Computed values

Crystal  Symmetry  Case  Theory  Remark  Result
MoPd₂  I4/mmm  -  SevenNet-l3i5 (machine-learned potential)  -  bulk modulus 180 GPa
Ta4ReWMnCr  Pm  2 + 2 superlattice  HISS+SOC  -  theoretical band gap 0.00 eV
CdHgTe2  P4/nmm  4 + 4 superlattice  PET-OMat-S (machine-learned potential)  -  volume 29.7 Å³ per atom
TiV₃  P4/nmm  -  HISS  doubtful: it relaxed to a cell whose proportions differ from the given one's by over 8%  density of states within about 0.4 eV of the Fermi level 0.960 states/eV per atom
Hf₂C  P3̄m1  -  BLYP  -  volume 17.0 Å³ per atom
HfZrCSe  P6̄m2  -  N12  -  formation energy -1.23 eV per atom
Pb₅SnS₆  P4/mmm  -  DFT (PBEsol)  -  formation energy -0.55 eV per atom
ZrNbC  P3̄m1  4/4 SL  HSEsol  -  theoretical band gap 0.00 eV